Computed values

| Compound | Symmetry | Case | Theory | Result |
|---|---|---|---|---|
| AgPt9Mg2 | P4/mmm, tetragonal | substitutional copper on the magnesium site, on 1 of 4 sublattice sites | DFT-HSE06 | average DOS within approximately ±0.4 eV of the Fermi level 0.607 states/eV per atom |
| VMoTa4C6 | C2/m, monoclinic | (110) surface plane, 8.8 Å thick layer | DFT-r2SCAN | average DOS within approximately ±0.2 eV of the Fermi level 0.464 states/eV per atom |
| SrSnS2 | Pmn21 | - | GW (G0W0@r²SCAN) | calculated minimum direct band gap 1.006 eV |
| GeSe2 | I-42d, tetragonal | substitutional scandium on the germanium site, on 1 of 10 sublattice sites | SCAN+rVV10 | total magnetic moment per cell 0.926 Bohr magnetons; highest spin magnetic moment among all atomic sites 0.067 Bohr magnetons |
| Cu2TeCl6 | - | neutral copper antisite on the tellurium site in a sheet, 36-atom simulation cell | GAM | WF 6.31 eV |
| Pt3NiSr2Si4 | P-4m2, tetragonal | - | PBEsol+DMFT | highest long-lived on-site d-electron moment in the paramagnetic (PM) phase 0.097 Bohr magnetons; largest instantaneous d-shell magnetic moment 0.991 Bohr magnetons; effective mass enhancement 1.079 |
| ReNb3Se8 | Cm, monoclinic | sheet, 2L | HSEsol | highest spin magnetic moment among all atomic sites 0.643 Bohr magnetons |
| BiNa2Cs | Fm-3m, cubic | - | DFT-r2SCAN | lattice parameter a 8.194 Å; mass density 4.684 g cm⁻³; mean distance to the closest neighbouring atom 3.548 Å; shortest interatomic distance d_min 3.548 Å |